When AgCo2Sn4 (R-3m) is calculated with r²SCAN (remark: doubtful), the average DOS within approximately ±0.2 eV of the Fermi level is 0.526 states/eV per atom.
We ran r²SCAN on Ti3Nb3Ge4 (Amm2) and found that its average DOS within approximately ±0.2 eV of the Fermi level is 0.361 states/eV per atom.
We ran TM on Au3 Cr1 (Pm-3m, #221) (-1% isotropic strain within the (001) plane) and found that its average DOS within approximately ±0.2 eV of the Fermi level is 0.449 states/eV per atom, its average electron speed at the Fermi level is 5.140 10⁵ m/s, its spin polarization near EF is 3.24 % and its maximum site-projected spin moment is 3.785 Bohr magnetons.
When Co1 Ti8 (I4/mmm, #139) (at 12 GPa) is calculated with r²SCAN, the average DOS within approximately ±0.2 eV of the Fermi level is 1.469 states/eV per atom.
We ran PBEsol+SOC on Fe3Ni (P4/mmm) and found that its average DOS within approximately ±0.2 eV of the Fermi level is 1.096 states/eV per atom, its maximum site-projected spin moment is 2.662 Bohr magnetons and its magnitude of the largest atomic orbital magnetic moment is 0.058 Bohr magnetons.
When Al1 Co2 Si2 (P-3m1, #164) is calculated with MS0, the average DOS within approximately ±0.2 eV of the Fermi level is 0.288 states/eV per atom.
When Ti2Sb2TeSe (Imm2) (at 1 GPa) is calculated with r²SCAN+rVV10, the average DOS within approximately ±0.2 eV of the Fermi level is 0.193 states/eV per atom.
When Ag1 Ba2 Pt3 Sn4 (P-4m2, #115) is calculated with MS-PBEl, the average DOS within approximately ±0.2 eV of the Fermi level is 0.478 states/eV per atom.
When Bi1 Nb2 Ni1 (P21/m, #11) (-0.5% isotropic strain within the (010) plane) is calculated with v2-sregTM, the average DOS within approximately ±0.2 eV of the Fermi level is 0.840 states/eV per atom.
When S1 Ti1 (P-6m2, #187) is calculated with PBEsol, the average DOS within approximately ±0.2 eV of the Fermi level is 0.187 states/eV per atom and the average electron speed at the Fermi level is 2.254 10⁵ m/s.
We ran PBEsol on B4 Mn2 W1 (Immm, #71) (biaxially strained by +4.5% in the (010) plane, cell otherwise fixed) and found that its average DOS within approximately ±0.2 eV of the Fermi level is 0.363 states/eV per atom, its spin polarization near EF is -31.73 %, its maximum site-projected spin moment is 1.858 Bohr magnetons, its total energy per atom referenced to zero strain is 73.00 meV per atom and its average in-plane stress (tensile positive) is 28.30 GPa.
When Ba2 O6 Y1 Zr1 (C2/m, #12) (+2.25% isotropic strain within the (010) plane) is calculated with SCAN, the average DOS within approximately ±0.2 eV of the Fermi level is 0.978 states/eV per atom.
We ran r²SCAN on Co1 Mo2 Ru3 (P-6m2, #187) and found that its average DOS within approximately ±0.2 eV of the Fermi level is 0.925 states/eV per atom, its spin polarization near EF is -17.12 % and its maximum site-projected spin moment is 1.889 Bohr magnetons.
When Ca1 Co1 Sb2 (P4/nmm, #129) (at 6 GPa) is calculated with WC, the average DOS within approximately ±0.2 eV of the Fermi level is 0.534 states/eV per atom, the spin polarization near EF is 10.16 % and the maximum site-projected spin moment is 0.569 Bohr magnetons.
When Nb3Sb (Pm-3n) (+1% uniaxial strain along [001]) is calculated with PBEsol, the average DOS within approximately ±0.2 eV of the Fermi level is 0.576 states/eV per atom, the total energy per atom referenced to zero strain is 1.454 meV per atom and the axial stress under uniaxial loading (tensile positive) is 2.821 GPa.
When Ni3 Pt1 Y4 (P4/mmm, #123) is calculated with PBEsol, the average DOS within approximately ±0.2 eV of the Fermi level is 0.646 states/eV per atom.
We ran PBEsol on Co1 Ga3 Ge2 Sc3 (P-62m, #189) (-0.75% [1-100] uniaxial strain) and found that its average DOS within approximately ±0.2 eV of the Fermi level is 0.303 states/eV per atom, its total energy per atom referenced to zero strain is 0.468 meV per atom and its axial stress under uniaxial loading (tensile positive) is -1.250 GPa.
We ran r²SCAN on Au2 In1 Y2 (P4/mbm, #127) and found that its average DOS within approximately ±0.2 eV of the Fermi level is 0.633 states/eV per atom.
We ran r²SCAN on Co6 Mo1 Ta1 (P-6m2, #187) and found that its average DOS within approximately ±0.2 eV of the Fermi level is 0.935 states/eV per atom.
When Mn2Nb5 (I4/mmm) is calculated with r²SCAN, the average DOS within approximately ±0.2 eV of the Fermi level is 1.050 states/eV per atom, the spin polarization near EF is -14.93 % and the maximum site-projected spin moment is 3.550 Bohr magnetons.
We ran PBEsol on Mo2 Si4 Ta1 Ti1 (Pmm2, #25) (biaxially strained by +2.4% in the (100) plane, cell otherwise fixed) (remark: doubtful) and found that its average DOS within approximately ±0.2 eV of the Fermi level is 0.471 states/eV per atom and its total energy per atom referenced to zero strain is 21.76 meV per atom.
We ran vdW-DF2 on CrMn2Ir3 (Amm2) (on the lattice of CrIr3Ru2) (remark: doubtful) and found that its average DOS within approximately ±0.2 eV of the Fermi level is 1.146 states/eV per atom, its spin polarization near EF is 1.16 % and its maximum site-projected spin moment is 1.356 Bohr magnetons.
We ran r²SCAN on RhPdAs (P-62m) and found that its average DOS within approximately ±0.2 eV of the Fermi level is 0.266 states/eV per atom.
We ran GW (G₀W₀@PBEsol) on gamma-TiAl and found that its average DOS within approximately ±0.2 eV of the Fermi level is 0.857 states/eV per atom and its average electron speed at the Fermi level is 3.975 10⁵ m/s.
We ran SG4 on Ba4 P1 Pt1 (P2/m, #10) and found that its average DOS within approximately ±0.2 eV of the Fermi level is 0.674 states/eV per atom.
We ran r²SCAN on MoRu6 (C2/m) (-2.4% biaxial strain in the (001) plane, other dimensions held) and found that its average DOS within approximately ±0.2 eV of the Fermi level is 0.957 states/eV per atom, its total energy per atom referenced to zero strain is 40.85 meV per atom and its average in-plane stress (tensile positive) is -20.57 GPa.
We ran r²SCAN+SOC on As1 Nb1 Ti1 (P4/nmm, #129) and found that its average DOS within approximately ±0.2 eV of the Fermi level is 0.611 states/eV per atom.
When Ge1 Ru3 (P63/mmc, #194) is calculated with r²SCAN+rVV10, the average DOS within approximately ±0.2 eV of the Fermi level is 1.425 states/eV per atom.
We ran rSCAN on Co2 Ni3 Ru1 (P3m1, #156) and found that its average DOS within approximately ±0.2 eV of the Fermi level is 1.142 states/eV per atom, its spin polarization near EF is -53.34 % and its maximum site-projected spin moment is 2.054 Bohr magnetons.
We ran HISS on Au4 Co1 Ru4 (I4/mmm, #139) (-2.4% isotropic strain within the (100) plane) and found that its average DOS within approximately ±0.2 eV of the Fermi level is 0.435 states/eV per atom, its spin polarization near EF is -33.20 % and its maximum site-projected spin moment is 2.537 Bohr magnetons.
When Mn1 Pb1 Sc1 (P4/nmm, #129) is calculated with PBEsol, the average DOS within approximately ±0.2 eV of the Fermi level is 0.743 states/eV per atom, the spin polarization near EF is 7.61 %, the maximum site-projected spin moment is 2.459 Bohr magnetons, the local orbital moment on the most magnetic species is 0.025 Bohr magnetons, the GH is 35.62 GPa and the Young's modulus (Voigt–Reuss–Hill average) is 93.75 GPa.
We ran HSEsol on ZrCoNiCu (Pmmm) and found that its average DOS within approximately ±0.2 eV of the Fermi level is 0.144 states/eV per atom, its GH is 86.82 GPa, its Young's modulus (Voigt–Reuss–Hill average) is 226.1 GPa, its Voigt-Reuss-Hill Poisson ratio ν_VRH is 0.302, its polycrystalline longitudinal sound velocity is 5.839 km s⁻¹ and its isotropic aggregate VS is 3.111 km s⁻¹.